HSE06 on r2SCAN geometries run on amorphous Ga-Zn mixed oxide with a molar Ga-to-Zn ratio of 1:5, Zn atom (bonded to 4 O at 1.95 to 2.02 Å), quenched, defect-free, sample ID 4 (remark: such values missed their lab check; a learned potential made the glass) finished: quadrupole coupling C_Q of ⁶⁷Zn = 16.3 MHz